{"formula": "HgAuO2", "sg": "P-1", "xc": "HSE06 hybrid DFT", "theoretical band-gap energy [eV]": 1.33}
{"formula": "CaC₂O₄N₄H₆", "sg": "#14", "xc": "r²SCAN+rVV10", "average volume of calcium atoms by Bader partitioning [Å3]": 11.7, "average volume of carbon atoms by Bader partitioning [Å3]": 3.9, "average volume of oxygen atoms by Bader partitioning [Å3]": 16.3, "average volume of nitrogen atoms by Bader partitioning [Å3]": 13.4, "average volume of hydrogen atoms by Bader partitioning [Å3]": 3.5}
{"formula": "AuBr₅Rb₂", "sg": "#107", "xc": "r²SCAN+rVV10", "formation enthalpy [eV atom⁻¹]": -1.11}
{"formula": "BaCa₂F₈", "sg": "#12", "xc": "r2SCAN meta-GGA", "volume per atom [Å3/atom]": 14.7}
{"formula": "BaCuDyTe₃", "sg": "#63", "xc": "r²SCAN+rVV10", "splitting of the top two valence bands [eV]": 0.01}
{"formula": "MgTe", "sg": "R-3m", "xc": "r²SCAN+rVV10", "electron band mass [m₀]": 0.47}
{"formula": "Ag5BS4", "sg": "Pmmn", "xc": "r2SCAN meta-GGA", "C11 [GPa]": 95.3, "C12 [GPa]": 40.6, "C13 [GPa]": 66.3, "C22 [GPa]": 69.7, "C23 [GPa]": 56.5, "C33 [GPa]": 93.4}
{"formula": "C₅H₄CuN₂O₄", "sg": "#14", "xc": "r²SCAN+rVV10", "VB effective density of states at 300 K [cm⁻³]": 1.9e+20, "splitting between the top valence band and the next same-spin band [eV]": 0.18}
{"formula": "Ba₂PPt₆Sb", "sg": "#12", "xc": "r2SCAN meta-GGA", "ε″ (interband, 3 eV)": 10, "ε″ (interband, 5 eV)": 5.3}
{"formula": "Ca2NiN2", "sg": "I4/mmm", "xc": "r2SCAN meta-GGA", "magnetization M [Bohr magnetons per atom]": 0.00}
{"formula": "Ir₄Si₂Sr", "sg": "#136", "xc": "r2SCAN meta-GGA", "DOS at EF with SOC [per eV per atom]": 0.45}
{"formula": "AgIrPt₂", "sg": "#166", "xc": "r2SCAN meta-GGA", "colour parameter L*": 87, "a*": -1, "b* value": 3, "chroma (C*ab)": 3}